Simulation summary

With DD-PBE0, we obtain for F on O's site in amorphous InGaZnO4 of low density (5.53 g/cm³) (at an O site originally bonded to Ga at 1.91 Å, Zn at 2.01 Å, Zn at 2.03 Å, Zn at 2.19 Å) (remark: a learned potential made the glass; not checked against measurements; one site in one model) a transition level ε(1+/1-) measured down from the CBM of -0.05 eV.